Calculated properties

Task: estimate the DFT-r2SCAN result for the Y–F complex (Y$_\text{Zr}$–F$_\text{O}$) in ordered Hf$_{0.5}$Zr$_{0.5}$O$_2$ (Pc, no. 7) (polar orthorhombic phase, Hf and Zr in alternate (001) planes, charge 0, on the O site with 2 Zr at 2.04 to 2.16 Å and 1 Hf at 2.13 Å).
Answer: Bader charge of one Hf atom 3.0 Å from the defect center 2.66 e, Bader charge of one Zr atom 3.0 Å from the defect center 2.67 e, 2-atom average of the O net atomic charge (Bader) at 3.0 Å from the defect center -1.32 e, 2-atom average of the O net atomic charge (Bader) at 3.3 Å from the defect center -1.35 e, Bader charge of one O atom 3.4 Å from the defect center -1.33 e and Bader charge of one O atom 3.5 Å from the defect center -1.34 e

Task: estimate the harmonic transition-state theory on optB88-vdW//rev-vdW-DF2 result for SiH$_2$Cl$_2$* dissociation into SiH$_2$Cl* and Cl* on Si-terminated TaSi$_2$(10$\bar{1}$2) with 7.9 preadsorbed Br atoms per nm² (1.53 nm² cell) (remark: the same calculation in rev-vdW-DF2 missed its lab check on clean surfaces' barriers; the surface itself rearranges; an adsorbed state may be short-lived; it may split as it lands; the layer has a lower arrangement that the search missed; the layer rearranges into a higher form than its reference, and a lower one may exist; may include a further rebuilding of the surface; only an estimate, as no saddle converged).
Answer: log10 of the rate constant of the forward reaction in s⁻¹ at 200 °C -16.6, log10 of the rate constant of the forward reaction in s⁻¹ at 300 °C -11.8 and log10 of the rate constant of the forward reaction in s⁻¹ at 400 °C -8.5

Task: estimate the PBE0-D3(BJ) on r²SCAN+rVV10 geometries result for the reaction Si-O + H2S → Si-SH + H-O of one molecule with one Si-O bond in vitreous Si$_2$N$_2$O (at one 1.64 Å bond picked as typical, with the attacked Si bonded to 1 O and 3 N, and the leaving O to 2 Si at an angle of 133° to the bond) (remark: barely checked against measurements; a learned potential made the glass; probably about 0.2 eV too low, to judge by coupled cluster on molecules; the attacked bond doesn't fully break).
Answer: E$_{TS}$ (vs. free gas + empty glass) 3.40 eV

Q: What does harmonic transition-state theory on rev-vdW-DF2 give for AlHF* → AlF* + H* on D0₂₃-ZrAl$_3$(110), Al-terminated (remark: this method missed its lab check on barriers)?
A: The log10 of the rate constant of the forward reaction in s⁻¹ at 200 °C is 10.2, the log10 of the rate constant of the forward reaction in s⁻¹ at 300 °C is 10.8, the log10 of the rate constant of the forward reaction in s⁻¹ at 400 °C is 11.3 and the log10 of the reverse rate constant in s⁻¹ at 300 °C, per site at unit coverages is 12.1.

Q: What does r²SCAN-D4//ωB97X-D3(BJ) give for the abstraction ZrCl$_4$(g) + GeH$_3$(g) → ZrCl$_3$(g) + GeH$_3$Cl(g) (remark: the same calculation in ωB97M-V missed its lab check on activation energies; the saddle lies below the separated products)?
A: The ΔH‡ (298 K, doublet path, vs. separated reactants) is 50.0 kJ/mol.

Task: estimate the r²SCAN ΔSCF on r²SCAN+rVV10 geometries result for a surface Al atom (bonded to 3 N; 2.8 Å below the adsorbate-free surface's top heavy atom) beside intact adsorbed BF3 on clean AlN(10$\bar{1}$0) (coverage 1.08 per nm²) (remark: its lab check passed, but had no case like this; at best metastable, as a reacted form is lower; a bond of the surface opens).
Answer: ΔBE(Al 2p3/2) vs. the substrate peak 1.06 eV, initial-state contribution to the substrate-referenced aluminum 2p3/2 binding-energy shift 1.06 eV and final-state contribution to the Al 2p3/2 core-level shift relative to the substrate peak 0.00 eV

Q: What does DFT-HSE06 give for substitutional carbon (C_O) with additional hydrogen near the a-HfO$_2$/a-InGaZn$_4$O$_7$ heterointerface (0.2 Å into the amorphous HfO2 from interface 1) (remark: one site in one model; the passivant doesn't stay bonded at the defect; this method missed its lab check)?
A: The isotropic C$\bar{1}$3 hyperfine coupling of the atom with the most spin at charge state +2 is 86.3 MHz.

Task: estimate the LAK on r²SCAN geometries result for an In atom (bonded to 5 O; 3.63 Å from the defect) at interstitial H (charge +1; as a hydroxyl; nearest metals In at 2.6 Å, Ga at 2.6 Å, Ga at 2.7 Å, In at 2.9 Å and In at 2.9 Å) in amorphous In-Ga oxide (In:Ga = 3:1) (remark: such values missed their lab check, which had only other elements; a learned potential made the glass; the sign means little, as η is near 1).
Answer: ¹¹⁵In quadrupole coupling C_Q (eQV_zz/h) -260 MHz